According to vdW-DF2, N(ads) on bare Pt(111), atomic adsorption (coverage of 0.94 nm⁻²) has a shortest N(adsorbate)-Pt(surface) bond length of 1.96 Å.